Simulation summary

| compound | symmetry | functional | remark | result |
|---|---|---|---|---|
| CaRhIn4 | Pmma | HSE06 + SOC | - | intrinsic Seebeck coefficient at 600 K 2 μV/K; intrinsic Seebeck coefficient at 900 K 4 μV/K |
| sulphotsumoite (Bi3Te2S) | - | HSE06 + SOC | - | Seebeck coefficient along a at zero doping and T = 300 K 73 μV/K; Seebeck coefficient along a at zero doping and T = 600 K 29 μV/K; Seebeck coefficient along a at zero doping and T = 900 K 7 μV/K; intrinsic Seebeck coefficient along the c axis at 300 K -29 μV/K; intrinsic Seebeck coefficient along the c axis at 600 K -140 μV/K; intrinsic Seebeck coefficient along the c axis at 900 K -163 μV/K |
| tetragonal Rh2UO6 | P42/mnm, #136 | HSE06 + SOC | The electrons are so heavy that they may hop rather than move in bands, which the calculation assumes | intrinsic Seebeck coefficient at 900 K 863 μV/K |
| monoclinic InSb2Se | C2/m, #12 | r²SCAN + SOC | The undoped crystal's own electrons and holes change the coefficient by 10 μV/K or more up to 10¹⁹ per cm³ at 300 K, up to 10²⁰ at 600 K and up to 10²⁰ at 900 K, and the second set's often at heavier doping and lower temperature too. Those values hang on the overlap, and on giving electrons and holes the same relaxation time. r2SCAN can close a real gap. HSE06 gives these bands a gap of 0.17 eV | intrinsic Seebeck coefficient at 900 K 15 μV/K |
| orthorhombic CdP2 | - | HSE06 + SOC | - | Seebeck coefficient along b at zero doping and T = 900 K -160 μV/K; intrinsic Seebeck coefficient along the c axis at 900 K -318 μV/K |
| CaBi2O5 | Cmcm | HSE06 + SOC | - | intrinsic Seebeck coefficient at 300 K -1 μV/K; intrinsic Seebeck coefficient at 600 K -3 μV/K; intrinsic Seebeck coefficient at 900 K -5 μV/K |
| tetragonal ordered PtSe0.25S0.75 | P-4m2, #115 | HSE06 + SOC | - | Seebeck coefficient along a at zero doping and T = 600 K 49 μV/K; intrinsic Seebeck coefficient along the c axis at 600 K -970 μV/K |
| CaCuScTe2Se | Cmcm | HSE06 + SOC | - | Seebeck coefficient along a at zero doping and T = 600 K -2 μV/K |
| orthorhombic ScInS3 | Cmc21, #36 | r²SCAN + SOC | - | Seebeck coefficient along a at zero doping and T = 900 K -154 μV/K; Seebeck coefficient along b at zero doping and T = 900 K 1124 μV/K; intrinsic Seebeck coefficient along the c axis at 900 K -320 μV/K |
| tetragonal Y2Cu2O2TeSe | P4mm, #99 | HSE06 + SOC | - | intrinsic Seebeck coefficient at 900 K -172 μV/K |
| monoclinic Ba3Si2P4 | C2/c, #15 | HSE06 + SOC | - | intrinsic S at T = 600 K along the principal axis with the smallest σ -29 μV/K |
| trigonal BaMg5Sb4 | P-3m1, #164 | r²SCAN + SOC | The undoped crystal's own electrons and holes change the coefficient by 10 μV/K or more up to 10¹⁸ per cm³ at 600 K and up to 10¹⁹ at 900 K, and the second set's often at heavier doping and lower temperature too. Those values, of which some even have their sign reversed, hang on the gap, and on giving electrons and holes the same relaxation time. r2SCAN usually makes a gap too narrow. HSE06 gives these bands a gap of 0.65 eV | intrinsic Seebeck coefficient at 300 K -80 μV/K |
| rhombohedral Ba3Bi2Te2S4 | R-3m, #166 | r²SCAN + SOC | The undoped crystal's own electrons and holes change the coefficient by 10 μV/K or more up to 10¹⁸ per cm³ at 300 K, up to 10¹⁹ at 600 K and up to 10²⁰ at 900 K, and the second set's often at heavier doping and lower temperature too. Those values, of which some even have their sign reversed, hang on the gap, and on giving electrons and holes the same relaxation time. r2SCAN usually makes a gap too narrow. HSE06 gives these bands a gap of 0.33 eV | intrinsic Seebeck coefficient along the c axis at 300 K -267 μV/K; intrinsic Seebeck coefficient along the c axis at 600 K -140 μV/K; intrinsic Seebeck coefficient along the c axis at 900 K -89 μV/K |
| orthorhombic Ta2NiSe5 | - | r²SCAN + SOC | The undoped crystal's own electrons and holes change the coefficient by 10 μV/K or more up to 10²⁰ per cm³ at 300 K, up to 10²¹ at 600 K and up to 10²¹ at 900 K, and the second set's often at heavier doping and lower temperature too. Those values, of which some even have their sign reversed, hang on the overlap, and on giving electrons and holes the same relaxation time. r2SCAN can close a real gap | intrinsic Seebeck coefficient at 300 K -2 μV/K |
| triclinic Ge7Si25 | P1, #1 | HSE06 + SOC | - | intrinsic Seebeck coefficient at 600 K 22 μV/K; intrinsic Seebeck coefficient at 900 K 23 μV/K |
| rhombohedral Bi6GeTe10 | R-3m, #166 | r²SCAN + SOC | The undoped crystal's own electrons and holes change the coefficient by 10 μV/K or more up to 10¹⁹ per cm³ at 300 K, up to 10²⁰ at 600 K and up to 10²⁰ at 900 K, and the second set's often at heavier doping and lower temperature too. Those values, of which some even have their sign reversed, hang on the gap, and on giving electrons and holes the same relaxation time. r2SCAN usually makes a gap too narrow. HSE06 gives these bands a gap of 0.02 eV | intrinsic Seebeck coefficient at 300 K -11 μV/K; intrinsic Seebeck coefficient at 600 K 3 μV/K |
| orthorhombic HgCd2O3 | Imm2, #44 | HSE06 + SOC | - | Seebeck coefficient along a at zero doping and T = 300 K -386 μV/K; Seebeck coefficient along a at zero doping and T = 600 K -181 μV/K; Seebeck coefficient along a at zero doping and T = 900 K -122 μV/K; Seebeck coefficient along b at zero doping and T = 300 K -408 μV/K; Seebeck coefficient along b at zero doping and T = 600 K -200 μV/K; Seebeck coefficient along b at zero doping and T = 900 K -142 μV/K |
| triclinic PtSi3P2 | P1, #1 | r²SCAN + SOC | The undoped crystal's own electrons and holes change the coefficient by 10 μV/K or more up to 10¹⁹ per cm³ at 900 K, and the second set's often at heavier doping and lower temperature too. Those values hang on the gap, and on giving electrons and holes the same relaxation time. r2SCAN usually makes a gap too narrow. HSE06 gives these bands a gap of 1.00 eV | intrinsic Seebeck coefficient at 300 K -241 μV/K |
| orthorhombic PbZrS3 | Pnma, #62 | HSE06 + SOC | - | Seebeck coefficient along a at zero doping and T = 900 K -66 μV/K; Seebeck coefficient along b at zero doping and T = 900 K -363 μV/K; intrinsic Seebeck coefficient along the c axis at 900 K 586 μV/K |
| trigonal BaSr2Te3 | P-3m1, #164 | r²SCAN + SOC | - | intrinsic Seebeck coefficient along the c axis at 900 K -297 μV/K |
| tetragonal Ba6Hf5S16 | I4/mmm, #139 | HSE06 + SOC | - | Seebeck coefficient along a at zero doping and T = 600 K -774 μV/K |
| Rb2AgAsS4 | P-1 | r²SCAN + SOC | - | Seebeck coefficient along the maximum-conductivity direction at zero doping and T = 900 K -863 μV/K; Seebeck coefficient α without doping (second most conductive axis, T = 900 K) -462 μV/K; intrinsic S at T = 900 K along the principal axis with the smallest σ -802 μV/K |
| tetragonal Rh2WO6 | P42/mnm, #136 | HSE06 + SOC | - | intrinsic Seebeck coefficient at 600 K -568 μV/K |
| MoTe2 | P-6m2 | HSE06 + SOC | - | intrinsic Seebeck coefficient along the c axis at 600 K -1038 μV/K; intrinsic Seebeck coefficient along the c axis at 900 K -782 μV/K |
| monoclinic Hf2ZrSe6 | C2/m, #12 | r²SCAN + SOC | The undoped crystal's own electrons and holes change the coefficient by 10 μV/K or more up to 10¹⁸ per cm³ at 600 K and up to 10¹⁹ at 900 K, and the second set's often at heavier doping and lower temperature too. Those values hang on the gap, and on giving electrons and holes the same relaxation time. r2SCAN usually makes a gap too narrow. HSE06 gives these bands a gap of 0.77 eV | Seebeck coefficient α without doping (second most conductive axis, T = 900 K) -5 μV/K |
| monoclinic SrSnS2 | Cm, #8 | r²SCAN + SOC | The undoped crystal's own electrons and holes change the coefficient by 10 μV/K or more up to 10¹⁸ per cm³ at 900 K, and the second set's often at heavier doping and lower temperature too. Those values hang on the gap, and on giving electrons and holes the same relaxation time. r2SCAN usually makes a gap too narrow. HSE06 gives these bands a gap of 0.82 eV | Seebeck coefficient α without doping (second most conductive axis, T = 600 K) 0 μV/K |
| trigonal ZnO | P3m1, #156 | r²SCAN + SOC | The undoped crystal's own electrons and holes change the coefficient by 10 μV/K or more up to 10¹⁸ per cm³ at 900 K, and the second set's often at heavier doping and lower temperature too. Those values hang on the gap, and on giving electrons and holes the same relaxation time. r2SCAN usually makes a gap too narrow. HSE06 gives these bands a gap of 2.44 eV | intrinsic Seebeck coefficient at 600 K -793 μV/K |
| orthorhombic YPtGe2 | Immm, #71 | HSE06 + SOC | - | Seebeck coefficient along b at zero doping and T = 300 K 7 μV/K; Seebeck coefficient along b at zero doping and T = 600 K 11 μV/K |
| orthorhombic PdO2 | Pnnm, #58 | HSE06 + SOC | - | Seebeck coefficient along a at zero doping and T = 600 K -685 μV/K; Seebeck coefficient along a at zero doping and T = 900 K -569 μV/K; Seebeck coefficient along b at zero doping and T = 600 K -290 μV/K; Seebeck coefficient along b at zero doping and T = 900 K -291 μV/K; intrinsic Seebeck coefficient along the c axis at 600 K -472 μV/K; intrinsic Seebeck coefficient along the c axis at 900 K -445 μV/K |
| orthorhombic Ba3P4 | Fdd2, #43 | r²SCAN + SOC | The undoped crystal's own electrons and holes change the coefficient by 10 μV/K or more up to 10¹⁸ per cm³ at 600 K and up to 10¹⁹ at 900 K, and the second set's often at heavier doping and lower temperature too. Those values, of which some even have their sign reversed, hang on the gap, and on giving electrons and holes the same relaxation time. r2SCAN usually makes a gap too narrow. HSE06 gives these bands a gap of 1.09 eV | Seebeck coefficient along b at zero doping and T = 300 K 15 μV/K |
| orthorhombic SrSn4Te5 | Immm, #71 | r²SCAN + SOC | The undoped crystal's own electrons and holes change the coefficient by 10 μV/K or more up to 10¹⁸ per cm³ at 600 K and up to 10¹⁹ at 900 K, and the second set's often at heavier doping and lower temperature too. Those values hang on the gap, and on giving electrons and holes the same relaxation time. r2SCAN usually makes a gap too narrow. HSE06 gives these bands a gap of 0.48 eV | intrinsic Seebeck coefficient at 600 K 36 μV/K; intrinsic Seebeck coefficient at 900 K -1 μV/K |
| orthorhombic BaAl2Si2 | Cmcm, #63 | r²SCAN + SOC | The undoped crystal's own electrons and holes change the coefficient by 10 μV/K or more up to 10²¹ per cm³ at 300 K, up to 10²¹ at 600 K and up to 10²¹ at 900 K, and the second set's often at heavier doping and lower temperature too. Those values, of which some even have their sign reversed, hang on the overlap, and on giving electrons and holes the same relaxation time. r2SCAN can close a real gap | Seebeck coefficient along b at zero doping and T = 300 K 8 μV/K; Seebeck coefficient along b at zero doping and T = 600 K 17 μV/K |